First-principles data

compound; symmetry; functional; formation enthalpy [eV/atom]; measured
SrF2; Pnma; HSE06 hybrid DFT; -4.03; SrF2 (CaF2 type, Fm-3m): formation enthalpy = -290.9 kcal/mol (298 K)
Cs2TeAt6; Fm-3m; r2SCAN meta-GGA; -0.80; -